* gaseous CH3CCC(CH3)O, 10 Pa in 100 Pa of N2: unimolecular rate theory on r²SCAN-D4//PBE0-D3(BJ) (remark: the same calculation in ωB97M-V missed its lab check on main-group rates; faster routes may be missing) lg(k_upper / s⁻¹) at 100 °C, one-step unimolecular decomposition, sum over channels -24.0, lg(k_upper / s⁻¹) at 200 °C, one-step unimolecular decomposition, sum over channels -15.0, lg(k_upper / s⁻¹) at 300 °C, one-step unimolecular decomposition, sum over channels -9.1, lg(k_upper / s⁻¹) at 400 °C, one-step unimolecular decomposition, sum over channels -5.0, lower bound on the temperature at which the total one-step unimolecular decomposition rate reaches 0.01 s⁻¹ 500 °C
* gaseous Al(acac)Cl2, 10 Pa in 100 Pa of N2, acac: acetylacetonate: unimolecular rate theory on PBE0-D3(BJ) (remark: the same calculation in ωB97M-V missed its lab check on main-group rates; faster routes may be missing) lg(k_upper / s⁻¹) at 100 °C, one-step unimolecular decomposition, sum over channels -29.7, lg(k_upper / s⁻¹) at 200 °C, one-step unimolecular decomposition, sum over channels -18.9, lg(k_upper / s⁻¹) at 300 °C, one-step unimolecular decomposition, sum over channels -12.0, lg(k_upper / s⁻¹) at 400 °C, one-step unimolecular decomposition, sum over channels -7.9, lower bound on the temperature at which the total one-step unimolecular decomposition rate reaches 0.01 s⁻¹ 640 °C
* gaseous Ru(CH3)Cp(CO)2, 10 Pa in 100 Pa of N2: unimolecular rate theory on CCSD(T)//PBE0-D3(BJ) (remark: the same calculation in ωB97M-V missed its lab check on main-group rates) lg(k_upper / s⁻¹) at 100 °C, one-step unimolecular decomposition, sum over channels -10.1, lg(k_upper / s⁻¹) at 200 °C, one-step unimolecular decomposition, sum over channels -4.0, lg(k_upper / s⁻¹) at 300 °C, one-step unimolecular decomposition, sum over channels -0.1, lg(k_upper / s⁻¹) at 400 °C, one-step unimolecular decomposition, sum over channels 2.7, lower bound on the temperature at which the total one-step unimolecular decomposition rate reaches 0.01 s⁻¹ 245 °C
* gaseous CHCCHCHCCH, 10 Pa in 100 Pa of N2: unimolecular rate theory on ωB97M(2)//PBE0-D3(BJ) (remark: the same calculation in ωB97M-V missed its lab check on main-group rates; faster routes may be missing) lg(k_upper / s⁻¹) at 100 °C, one-step unimolecular decomposition, sum over channels -43.4, lg(k_upper / s⁻¹) at 200 °C, one-step unimolecular decomposition, sum over channels -30.4, lg(k_upper / s⁻¹) at 300 °C, one-step unimolecular decomposition, sum over channels -22.0, lg(k_upper / s⁻¹) at 400 °C, one-step unimolecular decomposition, sum over channels -16.1
* gaseous Ru(tmm)(CO)3, 10 Pa in 100 Pa of N2, tmm: trimethylenemethane: unimolecular rate theory on ωB97M-V//PBE0-D3(BJ) (remark: this method missed its lab check on main-group rates) lg(k_upper / s⁻¹) at 100 °C, one-step unimolecular decomposition, sum over channels -6.2, lg(k_upper / s⁻¹) at 200 °C, one-step unimolecular decomposition, sum over channels -0.9, lg(k_upper / s⁻¹) at 300 °C, one-step unimolecular decomposition, sum over channels 2.4, lg(k_upper / s⁻¹) at 400 °C, one-step unimolecular decomposition, sum over channels 4.6, lower bound on the temperature at which the total one-step unimolecular decomposition rate reaches 0.01 s⁻¹ 175 °C
* gaseous Al(CH3)2F, 10 Pa in 100 Pa of N2: unimolecular rate theory on ωB97M-V//PBE0-D3(BJ) (remark: this method missed its lab check on main-group rates) lg(k_upper / s⁻¹) at 100 °C, one-step unimolecular decomposition, sum over channels -32.2, lg(k_upper / s⁻¹) at 200 °C, one-step unimolecular decomposition, sum over channels -21.6, lg(k_upper / s⁻¹) at 300 °C, one-step unimolecular decomposition, sum over channels -14.7, lg(k_upper / s⁻¹) at 400 °C, one-step unimolecular decomposition, sum over channels -9.9, lower bound on the temperature at which the total one-step unimolecular decomposition rate reaches 0.01 s⁻¹ 670 °C
* gaseous ZrCl3, 10 Pa in 100 Pa of N2: unimolecular rate theory on ωB97M-V//PBE0-D3(BJ) (remark: this method missed its lab check on main-group rates; a ground state's spin is unsure) lg(k_upper / s⁻¹) at 100 °C, one-step unimolecular decomposition, sum over channels -56.7, lg(k_upper / s⁻¹) at 200 °C, one-step unimolecular decomposition, sum over channels -41.9, lg(k_upper / s⁻¹) at 300 °C, one-step unimolecular decomposition, sum over channels -32.4, lg(k_upper / s⁻¹) at 400 °C, one-step unimolecular decomposition, sum over channels -25.7
* gaseous NbCp(CO)4, 10 Pa in 100 Pa of N2: unimolecular rate theory on ωB97M(2)//PBE0-D3(BJ) (remark: the same calculation in ωB97M-V missed its lab check on main-group rates; the fastest channel needs a change of spin, so may be far slower; a ground state's spin is unsure) lg(k_upper / s⁻¹) at 100 °C, one-step unimolecular decomposition, sum over channels -6.5, lg(k_upper / s⁻¹) at 200 °C, one-step unimolecular decomposition, sum over channels -0.8, lg(k_upper / s⁻¹) at 300 °C, one-step unimolecular decomposition, sum over channels 2.9, lg(k_upper / s⁻¹) at 400 °C, one-step unimolecular decomposition, sum over channels 5.1, lower bound on the temperature at which the total one-step unimolecular decomposition rate reaches 0.01 s⁻¹ 175 °C
* gaseous BH2N(CH3)2, 10 Pa in 100 Pa of N2: unimolecular rate theory on ωB97M(2)//PBE0-D3(BJ) (remark: the same calculation in ωB97M-V missed its lab check on main-group rates; faster routes may be missing) lg(k_upper / s⁻¹) at 100 °C, one-step unimolecular decomposition, sum over channels -33.4, lg(k_upper / s⁻¹) at 200 °C, one-step unimolecular decomposition, sum over channels -22.1, lg(k_upper / s⁻¹) at 300 °C, one-step unimolecular decomposition, sum over channels -14.7, lg(k_upper / s⁻¹) at 400 °C, one-step unimolecular decomposition, sum over channels -9.6, lower bound on the temperature at which the total one-step unimolecular decomposition rate reaches 0.01 s⁻¹ 645 °C
* gaseous Rh(EtCp)(cod), 10 Pa in 100 Pa of N2, cod: 1,5-cyclooctadiene: unimolecular rate theory on ωB97M(2)//PBE0-D3(BJ) (remark: the same calculation in ωB97M-V missed its lab check on main-group rates; faster routes may be missing; the fastest channel needs a change of spin, so may be far slower) lg(k_upper / s⁻¹) at 100 °C, one-step unimolecular decomposition, sum over channels -28.0, lg(k_upper / s⁻¹) at 200 °C, one-step unimolecular decomposition, sum over channels -18.1, lg(k_upper / s⁻¹) at 300 °C, one-step unimolecular decomposition, sum over channels -11.7, lg(k_upper / s⁻¹) at 400 °C, one-step unimolecular decomposition, sum over channels -7.0, lower bound on the temperature at which the total one-step unimolecular decomposition rate reaches 0.01 s⁻¹ 555 °C
* gaseous AlBr2I, 10 Pa in 100 Pa of N2: unimolecular rate theory on ωB97M(2)//PBE0-D3(BJ) (remark: the same calculation in ωB97M-V missed its lab check on main-group rates) lg(k_upper / s⁻¹) at 100 °C, one-step unimolecular decomposition, sum over channels -32.0, lg(k_upper / s⁻¹) at 200 °C, one-step unimolecular decomposition, sum over channels -22.6, lg(k_upper / s⁻¹) at 300 °C, one-step unimolecular decomposition, sum over channels -16.6, lg(k_upper / s⁻¹) at 400 °C, one-step unimolecular decomposition, sum over channels -12.4
* gaseous SiF3I, 10 Pa in 100 Pa of N2: unimolecular rate theory on PBE0-D3(BJ) (remark: the same calculation in ωB97M-V missed its lab check on main-group rates) lg(k_upper / s⁻¹) at 100 °C, one-step unimolecular decomposition, sum over channels -28.9, lg(k_upper / s⁻¹) at 200 °C, one-step unimolecular decomposition, sum over channels -19.8, lg(k_upper / s⁻¹) at 300 °C, one-step unimolecular decomposition, sum over channels -14.0, lg(k_upper / s⁻¹) at 400 °C, one-step unimolecular decomposition, sum over channels -10.0, lower bound on the temperature at which the total one-step unimolecular decomposition rate reaches 0.01 s⁻¹ 785 °C
* gaseous CHCCHCCCHCHO, 10 Pa in 100 Pa of N2: unimolecular rate theory on CCSD(T)//PBE0-D3(BJ) (remark: the same calculation in ωB97M-V missed its lab check on main-group rates; faster routes may be missing) lg(k_upper / s⁻¹) at 100 °C, one-step unimolecular decomposition, sum over channels -26.5, lg(k_upper / s⁻¹) at 200 °C, one-step unimolecular decomposition, sum over channels -16.7, lg(k_upper / s⁻¹) at 300 °C, one-step unimolecular decomposition, sum over channels -10.3, lg(k_upper / s⁻¹) at 400 °C, one-step unimolecular decomposition, sum over channels -5.8, lower bound on the temperature at which the total one-step unimolecular decomposition rate reaches 0.01 s⁻¹ 520 °C
* gaseous MoF4, 10 Pa in 100 Pa of N2: unimolecular rate theory on r²SCAN-D4//PBE0-D3(BJ) (remark: the same calculation in ωB97M-V missed its lab check on main-group rates) lg(k_upper / s⁻¹) at 100 °C, one-step unimolecular decomposition, sum over channels -47.0, lg(k_upper / s⁻¹) at 200 °C, one-step unimolecular decomposition, sum over channels -33.6, lg(k_upper / s⁻¹) at 300 °C, one-step unimolecular decomposition, sum over channels -25.0, lg(k_upper / s⁻¹) at 400 °C, one-step unimolecular decomposition, sum over channels -19.1
* gaseous MoOF4, 10 Pa in 100 Pa of N2: unimolecular rate theory on ωB97M(2)//PBE0-D3(BJ) (remark: the same calculation in ωB97M-V missed its lab check on main-group rates) lg(k_upper / s⁻¹) at 100 °C, one-step unimolecular decomposition, sum over channels -41.3, lg(k_upper / s⁻¹) at 200 °C, one-step unimolecular decomposition, sum over channels -28.7, lg(k_upper / s⁻¹) at 300 °C, one-step unimolecular decomposition, sum over channels -20.7, lg(k_upper / s⁻¹) at 400 °C, one-step unimolecular decomposition, sum over channels -15.2
* gaseous WBr5, 10 Pa in 100 Pa of N2: unimolecular rate theory on ωB97M(2)//PBE0-D3(BJ) (remark: the same calculation in ωB97M-V missed its lab check on main-group rates; spin-orbit coupling is treated only roughly) lg(k_upper / s⁻¹) at 100 °C, one-step unimolecular decomposition, sum over channels -11.8, lg(k_upper / s⁻¹) at 200 °C, one-step unimolecular decomposition, sum over channels -5.9, lg(k_upper / s⁻¹) at 300 °C, one-step unimolecular decomposition, sum over channels -2.3, lg(k_upper / s⁻¹) at 400 °C, one-step unimolecular decomposition, sum over channels 0.1, lower bound on the temperature at which the total one-step unimolecular decomposition rate reaches 0.01 s⁻¹ 310 °C
* gaseous CH3CH2CH2CH3, 10 Pa in 100 Pa of N2: unimolecular rate theory on ωB97M(2)//PBE0-D3(BJ) (remark: the same calculation in ωB97M-V missed its lab check on main-group rates; faster routes may be missing) lg(k_upper / s⁻¹) at 100 °C, one-step unimolecular decomposition, sum over channels -31.5, lg(k_upper / s⁻¹) at 200 °C, one-step unimolecular decomposition, sum over channels -20.5, lg(k_upper / s⁻¹) at 300 °C, one-step unimolecular decomposition, sum over channels -13.3, lg(k_upper / s⁻¹) at 400 °C, one-step unimolecular decomposition, sum over channels -8.2, lower bound on the temperature at which the total one-step unimolecular decomposition rate reaches 0.01 s⁻¹ 590 °C
* gaseous NbF5, 10 Pa in 100 Pa of N2: unimolecular rate theory on PBE0-D3(BJ) (remark: the same calculation in ωB97M-V missed its lab check on main-group rates; faster routes may be missing) lg(k_upper / s⁻¹) at 100 °C, one-step unimolecular decomposition, sum over channels -52.6, lg(k_upper / s⁻¹) at 200 °C, one-step unimolecular decomposition, sum over channels -37.7, lg(k_upper / s⁻¹) at 300 °C, one-step unimolecular decomposition, sum over channels -28.0, lg(k_upper / s⁻¹) at 400 °C, one-step unimolecular decomposition, sum over channels -21.2
* gaseous Ru(Me-amd)2(CO)2, 10 Pa in 100 Pa of N2, Me-amd: N,N'-dimethylacetamidinate: unimolecular rate theory on ωB97M(2)//PBE0-D3(BJ) (remark: the same calculation in ωB97M-V missed its lab check on main-group rates) lg(k_upper / s⁻¹) at 100 °C, one-step unimolecular decomposition, sum over channels -6.2, lg(k_upper / s⁻¹) at 200 °C, one-step unimolecular decomposition, sum over channels -0.9, lg(k_upper / s⁻¹) at 300 °C, one-step unimolecular decomposition, sum over channels 2.6, lg(k_upper / s⁻¹) at 400 °C, one-step unimolecular decomposition, sum over channels 4.9, lower bound on the temperature at which the total one-step unimolecular decomposition rate reaches 0.01 s⁻¹ 175 °C
* gaseous HCN, 10 Pa in 100 Pa of N2: unimolecular rate theory on ωB97M-V//PBE0-D3(BJ) (remark: this method missed its lab check on main-group rates; unsure, as CCSD(T) disagrees) lg(k_upper / s⁻¹) at 100 °C, one-step unimolecular decomposition, sum over channels -66.4, lg(k_upper / s⁻¹) at 200 °C, one-step unimolecular decomposition, sum over channels -50.3, lg(k_upper / s⁻¹) at 300 °C, one-step unimolecular decomposition, sum over channels -39.7, lg(k_upper / s⁻¹) at 400 °C, one-step unimolecular decomposition, sum over channels -32.4
* gaseous BH2OC(CH3)(CHC(CH3)(O)), 10 Pa in 100 Pa of N2: unimolecular rate theory on CCSD(T)//PBE0-D3(BJ) (remark: the same calculation in ωB97M-V missed its lab check on main-group rates; faster routes may be missing) lg(k_upper / s⁻¹) at 100 °C, one-step unimolecular decomposition, sum over channels -17.5, lg(k_upper / s⁻¹) at 200 °C, one-step unimolecular decomposition, sum over channels -10.3, lg(k_upper / s⁻¹) at 300 °C, one-step unimolecular decomposition, sum over channels -5.6, lg(k_upper / s⁻¹) at 400 °C, one-step unimolecular decomposition, sum over channels -2.2, lower bound on the temperature at which the total one-step unimolecular decomposition rate reaches 0.01 s⁻¹ 410 °C
* gaseous MoOF, 10 Pa in 100 Pa of N2: unimolecular rate theory on r²SCAN-D4//PBE0-D3(BJ) (remark: the same calculation in ωB97M-V missed its lab check on main-group rates) lg(k_upper / s⁻¹) at 100 °C, one-step unimolecular decomposition, sum over channels -71.4, lg(k_upper / s⁻¹) at 200 °C, one-step unimolecular decomposition, sum over channels -54.3, lg(k_upper / s⁻¹) at 300 °C, one-step unimolecular decomposition, sum over channels -43.1, lg(k_upper / s⁻¹) at 400 °C, one-step unimolecular decomposition, sum over channels -35.3
* gaseous WOF4, 10 Pa in 100 Pa of N2: unimolecular rate theory on CCSD(T)//PBE0-D3(BJ) (remark: the same calculation in ωB97M-V missed its lab check on main-group rates) lg(k_upper / s⁻¹) at 100 °C, one-step unimolecular decomposition, sum over channels -56.7, lg(k_upper / s⁻¹) at 200 °C, one-step unimolecular decomposition, sum over channels -40.8, lg(k_upper / s⁻¹) at 300 °C, one-step unimolecular decomposition, sum over channels -30.5, lg(k_upper / s⁻¹) at 400 °C, one-step unimolecular decomposition, sum over channels -23.3
* gaseous HN(CH3)2, 10 Pa in 100 Pa of N2: unimolecular rate theory on CCSD(T)//PBE0-D3(BJ) (remark: the same calculation in ωB97M-V missed its lab check on main-group rates) lg(k_upper / s⁻¹) at 100 °C, one-step unimolecular decomposition, sum over channels -28.2, lg(k_upper / s⁻¹) at 200 °C, one-step unimolecular decomposition, sum over channels -18.4, lg(k_upper / s⁻¹) at 300 °C, one-step unimolecular decomposition, sum over channels -12.1, lg(k_upper / s⁻¹) at 400 °C, one-step unimolecular decomposition, sum over channels -7.8, lower bound on the temperature at which the total one-step unimolecular decomposition rate reaches 0.01 s⁻¹ 625 °C